DFT results

## orthorhombic HfBa2OS3 in Immm, (001) in-plane biaxial strain of +0.5%
hybrid DFT (HSE06) results
a-axis lattice constant: 4.135 Å
b: 5.050 Å
c lattice constant: 16.19 Å
density: 5.555 g cm⁻³
average nearest-neighbour interatomic distance: 2.586 Å
shortest O nearest-neighbour distance: 2.068 Å

## tetragonal copper indium germanide (Cu9In2Ge) in P4/mmm, (110) in-plane biaxial strain of +2%
BEEF-vdW results
density of states within about 0.4 eV of the Fermi energy: 0.334 states/eV per atom
strain energy Es: 5.841 meV per atom
mean in-plane stress σ∥ (positive = tensile): 3.154 GPa

## tetragonal Sc-Pd-Ag compound Sc2Pd3Ag in P4mm, (001) in-plane biaxial strain of -1%
r2SCAN+rVV10 results
theoretical bandgap energy: 0.00 eV

## orthorhombic calcium copper oxide (CaCu2O3) in Pmmn, (001) in-plane biaxial strain of +0.5%
hybrid DFT (HSE06) results
cell volume per atom: 12.4 Å3/atom

## monoclinic GaMg2SbN4 in Pm
DFT (r2SCAN) results
energy difference ΔE with respect to the Pmn21 ordered configuration: 70.19 meV per atom

## monoclinic tantalum niobium titanium carbide (TaNb4TiC3) in Cm
DFT (r2SCAN) results
heat of formation: -0.67 eV atom⁻¹

## 1T-SiTe2, -2.4% axial strain in the [1-100] direction
r2SCAN+D3(BJ) results
cell volume per atom: 27.6 Å3/atom

## tetragonal Sc-Cu-Zn-Ag compound Sc6Cu2ZnAg3 in I4mm
DFT (r2SCAN) results
remark: without LO-TO splitting
highest-frequency Γ mode without LO–TO splitting: 233 cm-1

## triclinic C10H14MgN4O8 in P-1, at 3 gigapascals
DFT (LDA) results
remark: doubtful
effective mass of electrons: 2.02 m_0

## trigonal hafnium tin vanadium telluride (Hf2SnV2Te10) in P-3m1
DFT (PBEsol) results
theoretical bandgap energy: 0.00 eV

## hexagonal U-Ir-Al compound UIrAl in P-62m
DFT (PBEsol) results
heat of formation: -0.53 eV atom⁻¹

## 2H-NbS2
DFT (r2SCAN) results
density of states within about 0.2 eV of the Fermi energy: 0.887 states/eV per atom